Simulation summary

1. SrNi₂Ge₂ [I4/mmm], under 9 GPa pressure: AM05 volume 16.0 Å³/atom
2. ScMnB₂ [P6₃/mmc]: DFT-PBE magnetic moment 0.00 μB/atom
3. wurtzite CdTe [P6₃mc]: DFT-PBE electron effective mass 0.06 m_e [lab value: CdTe (F-43m): electron mass 0.11 m_e (density-of-states)]
4. BiSbGa₂Te₆, nanosheet, isotropic in-plane strain of +3%: HSE06@PBE computed smallest direct gap 1.171 eV
5. Pd3Nb2Se8 [Pbam], -3.6% uniaxial strain along [100]: DFT-PBEsol (remark: doubtful: the k-points may have missed a band edge, or a crossing of bands) hole mass (harmonic mean over directions) 0.852 m_e
6. CdSnO₂ [P4/nmm]: PBE+D3(BJ) hole mass (harmonic mean over directions) 0.781 m_e
7. 1T-TiSe2 [P-3m1], -2.4% biaxial strain in the (0001) plane: PBE+D3(BJ) (remark: without LO-TO splitting) highest zone-center phonon 326 cm-1
8. Cd₂SeS [P-4m2], +2% [100] uniaxial strain: PBE+D3(BJ) computed smallest direct gap 0.777 eV